Calculated properties

We ran r²SCAN on the polar Pca2₁ phase of HfO₂ with 12.5 cat.% Ce (zero stress, single Hf₂₈Ce₄O₆₄ SQS, homogeneous polarization switching via the tetragonal phase) (remark: not checked against measurements) and found that its switching barrier is 61.3 meV per formula unit, its energy of the reversed state relative to the start, with the dopants left in place is 3.5 meV per formula unit and its spontaneous polarization (half the charge switched along c) is 46.9 μC/cm².